Computed values

[HSE06] Zn₂SiS₄ in I4̄2m, No. 121: volume = 21.1 Å³ per atom
[r2SCAN] SnTi₂N in P6₃/mmc, No. 194: energy of formation = -1.16 eV per atom
[r2SCAN] Ir₇Co in Fm3̄m, No. 225: shear modulus = 215 GPa, Young's modulus = 534 GPa
[HSE06] NbScLaNaO₆ in C2/m, No. 12: calculated least direct gap = 4.75 eV, density = 5.19 g/cm³, energy above competing phases = -10 meV/atom
[HSE06] NiTaCs₂Te₄ in C2/c, No. 15: calculated least direct gap = 1.98 eV, calculated band gap with spin-orbit coupling = 1.95 eV
[r2SCAN] YIrCd2 in Cmcm, (001) surface: surface energy = 0.94 J/m²
[r2SCAN] B11 AgTi in P4/nmm, No. 129: elongation of the equilibrium shape = 1, flatness of the equilibrium shape = 1.7, share of the equilibrium shape on its main form of face = 33 %, mean surface energy of the equilibrium shape = 1.46 J/m², formation energy of a 5 nm particle = 0.154 eV per atom, sphericity of the equilibrium shape = 0.90
[RPBE] ZnCu₂SiSe₃S in Cm, No. 8, (010) surface plane: adsorption energy of H by RPBE = 0.66 eV
[r2SCAN] scandium monoxide (ScO) in Pmmn, No. 59: bulk modulus = 135 GPa
[r2SCAN] Hf2TiN3 in I4/mmm, interstitial C: binding energy of one added C atom = -3.23 eV, volume that one added C atom takes up = 9.7 Å³, change of the cell's net moment with one C atom added = 0.00 μB
[r2SCAN+rVV10] GaCd₂CuSe₂S₂ in Cm, No. 8: shear modulus = 20 GPa, Young's modulus = 53 GPa
[r2SCAN] Hg₂Na₅ in Ibam, No. 72, (211) surface plane (remark: on (211), next to Hg and Na): barrier to splitting gaseous N2 in r2SCAN = 3.79 eV, barrier to splitting adsorbed N2 in r2SCAN = 3.86 eV, transition-state energy for splitting N2 in r2SCAN = 3.789 eV, energy of N2's fragments side by side in r2SCAN = 3.25 eV